At the harmonic transition-state theory on r2SCAN+rVV10//rev-vdW-DF2 level, SiCl2I* → SiCl2* + I* on Co/Si-terminated CoSi(100) (remark: the same calculation in rev-vdW-DF2 missed its lab check on barriers; the slab's lower magnetic state isn't used) shows a log10 kf(200 °C) in s⁻¹ of 11.2, a log10 kf(300 °C) in s⁻¹ of 11.4, a log10 kf(400 °C) in s⁻¹ of 11.6 and a base-10 logarithm of the per-site reverse rate constant in s⁻¹ at 300 °C and unit coverages of 10.7. According to RPBE//rev-vdW-DF2, the reaction Ru(PhEt)(chd)* → Ru(cyclo[C(CH2CH2)CHCHCHCHCH])(chd)* + H* on Ru(10-15) (PhEt: ethylbenzene, chd: 1,3-cyclohexadiene) (remark: a bond is so stretched that an adsorbate may be little more than its pieces) has an activation energy from the adsorbed reactant of 0.62 eV. According to harmonic transition-state theory on rev-vdW-DF2, the Langmuir–Hinshelwood step Al(CH3)3Cl* + Rh(PF3)2* → Rh(CH3)(PF3)2* + Al(CH3)2Cl* on Rh(111) (remark: this method missed its lab check on barriers; a pose with a barely broken bond is lower; a lower path, on which other bonds change too, may exist; only an estimate, as no saddle converged) has a log₁₀(k1/s⁻¹), forward step, per site with θ = 1 for each adsorbed reactant, T = 200 °C of 7.7, a log₁₀(k1/s⁻¹), forward step, per site with θ = 1 for each adsorbed reactant, T = 300 °C of 8.4 and a log₁₀(k1/s⁻¹), forward step, per site with θ = 1 for each adsorbed reactant, T = 400 °C of 8.8. At the scalar-relativistic r2SCAN level, an isolated pair of neutral Fe and Hg atoms (lowest electronic state found, head-on collision, by centre-of-mass energy) (remark: not checked against measurements) shows a minimum interatomic separation R_min in a collision at 1000 eV of 0.655 Å and a minimum interatomic separation R_min in a collision at 3000 eV of 0.4768 Å. At the HSE06 on r2SCAN geometries level, an O atom (bonded to 3 In; to 4 In without the defect; 2.24 Å from the defect) at an O vacancy (charge 0; the missing O was bonded to 3 In and 1 Ga; nearest metals In at 1.5 Å, In at 1.9 Å, Ga at 2.4 Å, In at 2.8 Å and Zn at 3.2 Å) in amorphous In-Ga-Zn-O (In:Ga:Zn = 2:1:1) (remark: such values missed their lab check; a learned potential made the glass; includes a lasting rearrangement of the glass) shows a C_Q(¹⁷O) of 4.36 MHz. According to r2SCAN+rVV10, HF-treated amorphous Al2O3 (bare before treatment, 14.4 HF/nm² adsorbed) (surface unit cell of 1.11 nm²) (remark: a rebuilt layer, which a real surface needn't reach; one patch of a glass that a learned potential made; the slab may be too thin) has a shift of the vacuum level from the unmodified surface, relative to the potential deep in the slab of -0.07 eV. At the r2SCAN+rVV10 level, HBr-adsorbed InP(110) (surface density 6.1 HBr nm⁻², no preadsorbed species) (surface unit cell of 1.47 nm²) (remark: a rebuilt layer, which a real surface needn't reach) shows a no. of broken back bonds (whole cell) of 3. At the LAK on r2SCAN geometries level, an O atom (bonded to 1 In and 3 Ga; 2.56 Å from the defect) at an O vacancy holding one H (charge +1; as H on metal; the missing O was bonded to 2 In and 2 Ga; nearest metals Ga at 1.8 Å, Ga at 2.2 Å, In at 2.3 Å, In at 2.7 Å and Ga at 3.5 Å) in amorphous In-Ga-O with In:Ga = 1:2 (remark: such values missed their lab check; a learned potential made the glass; includes a lasting rearrangement of the glass) shows a C_Q(¹⁷O) of -2.52 MHz. According to RPBE, grain-boundary Co in fcc Ir, S11 (113)[1-10] symmetric tilt boundary (solute coverage of one atom per 0.86 nm²) (remark: the same calculation in r2SCAN missed its lab check) has a ΔE_seg for the most stable segregation site, bulk Ir substitutional reference (negative = attractive) of -0.11 eV. According to HSE06 on r2SCAN geometries, an O atom (bonded to 3 In and 1 Zn at 2.03 to 2.29 Å) in amorphous InGaZnO4 with a low mass density of 5.24 g cm⁻³ (defect-free, melt-quenched sample 6) (remark: such values missed their lab check; a learned potential made the glass) has a C_Q(¹⁷O) of -2.89 MHz. At the RPBE//rev-vdW-DF2 level, Al(CH3)3 on the Al-terminated (100) surface of RuAl precovered with 16.7 F/nm² (1.07 nm² surface supercell) (remark: the same calculation in rev-vdW-DF2 missed its lab check on clean surfaces; the surface itself rearranges; an adsorbed state may be short-lived) shows an adsorption energy (negative values indicate binding) of 0.20 eV. According to HISS, V_O–2H complex near the interface of a-Al2O3 on a-In3GaZn2O8 (d_int = 0.4 Å (in a-In3GaZn2O8, from interface #1)) (remark: one site in one model; a lower structure may be missing; the passivant doesn't stay bonded at the defect; not checked against measurements) has an Eb relative to 2 free H atoms (positive if bound), EF at the VBM of a-In3GaZn2O8 of 11.15 eV and a binding energy of 2 H relative to free atoms (positive = bound), with the Fermi level at midgap of amorphous In3GaZn2O8 of 7.96 eV. At the HSE level, B on Si's site next to N on O's site in α-quartz SiO2 (P3221) (charge 0, spin 1, about C1 symmetry, nucleus: Si with 3 O at 1.59 to 1.60 Å and 1 N at 1.78 Å, 1.78 Å from the atom with the most spin) (remark: the ground state is unsure; HSE06, which gave the structure, may spread the hole too far; the isotropic part lacks core polarization) shows an isotropic hyperfine constant a(²⁹Si) of 25.5 MHz and an axial component b of the ²⁹Si hyperfine tensor (A∥ = a + 2b) of -0.80 MHz. At the r2SCAN+rVV10 on rev-vdW-DF2 geometries level, an ordered monolayer of the thiol C11H24OS (R-SH → RS* + ½ H2, R = 11-hydroxyundecyl) on clean Cu(111) single-crystal surface (3.64 × 10¹⁴ molecules/cm², 1 per cell) (remark: not checked against measurements) shows a work function of the bare surface of 4.95 eV. According to scalar-relativistic Hartree-Fock, an isolated system of one neutral phosphorus atom and one neutral zinc atom (lowest state found, referenced to the free atoms) (remark: not checked against measurements) has an interaction energy at a separation of 0.5 Å of 878.2 eV, an interaction energy at a separation of 0.6 Å of 507.9 eV, an interaction energy at a separation of 0.7 Å of 285.9 eV, an interaction energy at a separation of 0.8 Å of 165.6 eV, an interaction energy at a separation of 0.9 Å of 101.0 eV and an interaction energy at a separation of 1 Å of 64.80 eV. At the r²SCAN level, an As dangling bond (backed by two Ga) near the interface of Al2O3 on As-terminated GaAs(001) (0.7 Å into the GaAs from interface 1, the upper As-terminated (001) face of GaAs against Al2O3, total charge 0, reaction: As• + H2 → As-H + H) (remark: one path at one site in one model; a route with other bond changes is lower; the released atom ends up bonded, not free; not checked against measurements) shows an apparent activation energy relative to the separated neutral dangling bond and gas-phase H2 of 0.64 eV. At the PBE0-D3(BJ) on r2SCAN+rVV10 geometries level, the reaction Si-CH3 + H2O → Si-OH + CH4 of one molecule with one Si-CH3 bond in a-SiC:H with 42 at.% H (modeled as Si40C44H60) (at one 1.88 Å bond picked for a low transition state, with the attacked Si bonded to 2 C and 2 Si, and the leaving C to 3 H and 1 Si at angles of 108°, 109° and 114° to the bond) (remark: not checked against measurements; the glass is a bond-switching model) shows a pre-reaction complex (PRC) formation energy from the free gas molecule and the empty glass host of -0.18 eV. At the HSE06 on r2SCAN geometries level, an O atom (bonded to 2 In and 2 Zn; 2.65 Å from the defect) at an O vacancy (charge 0; the missing O was bonded to 1 In, 2 Ga and 1 Zn; nearest metals Ga at 1.5 Å, In at 1.9 Å, Zn at 2.0 Å, Ga at 2.4 Å and In at 3.2 Å) in amorphous In-Ga-Zn oxide (In:Ga:Zn = 2:1:3) (remark: such values missed their lab check; a learned potential made the glass) shows a C_Q(¹⁷O) of 3.48 MHz. According to B2GP-PLYP-D3(BJ)//ωB97X-D3(BJ), F⁻ production by DEA to gas-phase SiF2(NH3) with SiF(NH3) as the neutral fragment (remark: not checked against measurements) has a thermochemical threshold at 0 K of 3.08 eV. At the harmonic transition-state theory on optB88-vdW//rev-vdW-DF2 level, the dissociation of adsorbed NH3 into adsorbed NH2 and H on C6H6-precovered Mo(110) (1.7 C6H6 per nm²) (1.75 nm² surface supercell) (remark: the same calculation in rev-vdW-DF2 missed its lab check on clean surfaces' barriers) shows a log10 kf(200 °C) in s⁻¹ of 6.5, a log10 kf(300 °C) in s⁻¹ of 7.5, a log10 kf(400 °C) in s⁻¹ of 8.2 and a base-10 logarithm of the per-site reverse rate constant in s⁻¹ at 300 °C and unit coverages of -1.5. At the r2SCAN+rVV10 + transition-state theory with a kT/h prefactor level, a Si dangling bond (backed by three Si) near the interface of Al2O3 on Si(001) (0.5 Å into the Si from interface 2, the lower (001) face of Si against Al2O3, total charge 0, reaction: Si• + H2 → Si-H + H) (remark: one path at one site in one model; the released atom ends up bonded, not free; the same calculation in HSE06 missed its lab check) shows a log10(k_forward [s⁻¹]), ZPE included, at 125 °C of 2.5, a log10(k_forward [s⁻¹]), ZPE included, at 400 °C of 7.0, a log10 of the backward rate constant in s⁻¹, including ZPE correction, at 125 °C of 3.6 and a log10 of the backward rate constant in s⁻¹, including ZPE correction, at 400 °C of 7.6. At the ωB97M-V/C-PCM//B3LYP-D4 level, the reaction NH3 + Si(NH2)3(N(SiH3)2) → Si(NH2)4 + SiH3(NHSiH3) in aqueous solution (undissociated species, c = 1 mol/L, pure H2O as implicit solvent only) (remark: checked against only a few measurements) shows a G(products) − G(reactants) at 25 °C of 11.5 kJ mol⁻¹. At the r2SCAN+rVV10//rev-vdW-DF2 level, adsorbed CH3CH2C on Al-terminated θ-CuAl2(001) (remark: the same calculation in rev-vdW-DF2 missed its lab check) shows a formation energy referenced to gas-phase CH4 and H2 of 2.30 eV. At the r2SCAN + SOC level, orthorhombic BaAu2In2 (Pnma, No. 62) (after r2SCAN structural relaxation, unit cell with b < a < c) shows a ballistic conductance per unit area across the (111) plane of 0.411 ×10¹⁵ S/m². At the ωB97M-V/SMD//B3LYP-D4 with 12 explicit outer waters level, aqueous [Hf(H3SiO4)(OH)5]²⁻ (octahedral, singlet, ligand bound by 1 O, protonated at O ×3; ligand, in any protonation state: silicate) shows a total IAO charge of the explicit outer hydration shell of -0.57 e. At the HSE level, oxygen interstitial near the heterointerface of an amorphous HfO2 film on amorphous InGaZn4O7 (d = 1.9 Å from interface 1 into a-HfO2, first shell: 2 Hf / 1 O (charge +2), 4 Hf (charge -2)) (remark: one site in one model) shows a net spin magnetic moment in charge state -1 of 1 μB, a nearest-neighbour distance of the O atom (O–Hf), q = -1 of 2.187 Å, an IAO atomic charge of O for the defect in charge state -1 of -0.52 e and a highest Hirshfeld atomic spin density, on O, q = -1 of 0.65 μB. According to RPBE//r2SCAN+rVV10, the etch step (*Ge)(*GeH)2GeH + HBr(g) → (*Ge)(*GeH)GeHBr + *GeH2 (HBr breaking the Ge-Ge chain bond) on H/Ge(110) at a coverage of one H on every top-layer Ge atom (1.36 nm² supercell) (remark: r2SCAN+rVV10 missed its lab check on barriers) has a barrier height ΔE‡ above the adsorbed pre-reaction complex of 1.72 eV, an ETS (relative to separated reactants) of 1.76 eV, a reverse barrier height of 0.91 eV and an effective activation energy Ea,eff (greatest rise from any state to any later state) of 1.76 eV. At the GGA-PBEsol level, planar-constrained hexagonal h-GaN with 8.33% of the cations replaced by Gd (epitaxially strained to the (0001) plane of the wurtzite phase at 0% biaxial strain, single Ga44Gd4N48 SQS) (remark: not checked against measurements) shows a unit-cell edge length a of 3.239 Å and a lattice parameter c of 5.158 Å. According to r²SCAN, a W substitutional on Si in zinc-blende Ge0.5Si0.5 (remark: this charge state isn't settled) has a Bader charge of the W atom in charge state -1 of 0.47 e. At the PBE0-D3(BJ)//ωB97X-D3(BJ) level, gaseous TaCl5(CO) (name: carbonylpentachlorotantalum) (remark: not checked against measurements) shows an IE_v of 10.48 eV, an adiabatic ionization energy of 9.92 eV, an electron affinity (vertical) of 2.27 eV, an adiabatic electron affinity of 2.86 eV and an anion VDE of 3.32 eV. According to transition-state theory with Eckart tunneling on PBE0-D3(BJ)//ωB97X-D3(BJ), H + In(CH3)3 → H2 + In(CH2)(CH3)2 (abstraction, gas phase) has a log10 of the high-pressure-limit rate constant (cm³ molecule⁻¹ s⁻¹) at 100 °C of -13.3, a log10 of the high-pressure-limit rate constant (cm³ molecule⁻¹ s⁻¹) at 200 °C of -12.7, a log10 of the high-pressure-limit rate constant (cm³ molecule⁻¹ s⁻¹) at 300 °C of -12.3 and a log10 of the high-pressure-limit rate constant (cm³ molecule⁻¹ s⁻¹) at 400 °C of -12.0. At the r2SCAN+rVV10 level, a surface Ni atom (bonded to 4 Si, and to Ga of the adsorbate; 0.1 Å above the adsorbate-free surface's top heavy atom) beside reacted GaEt3 (split into C2H5Ga (on Ni) and 2 × C2H5 (on Si)) on bare Pnma-NiSi(010) (shortest cell edge along b) (coverage 0.89 × 10¹⁴ cm⁻²) (remark: the thin slab distorts; the surface is metastable, as it has a lower form; other products may be lower) shows a shortest Ni–Si bond length of 2.20 Å, a Ni-Si bond length (max) of 2.38 Å and an interatomic distance of the Ni-Ga bond (substrate to adsorbate) of 2.32 Å.